Task: estimate the HSE06 result for Sc₅PSe₅ (space group C2/m).
Answer: calculated E_g 0.00 eV